MgVO₃ (Cmcm), Mo substituting for Mg, doped with 16.7% molybdenum; r2SCAN; net spin magnetisation per cell: 8 μ_B; largest atomic spin magnetic moment: 1.937 μ_B